Computed values

formula & space group & functional & remark & ΔH_mix relative to SiO2 (Fd-3m) and GeO2 (Fd-3m) [meV per atom] \\
\hline
ordered Si0.25Ge0.75O2 & P-4m2, tetragonal & rigid-ion Morse (force field) & doubtful: the cell and its end members may not have kept one structure & 7.212 \\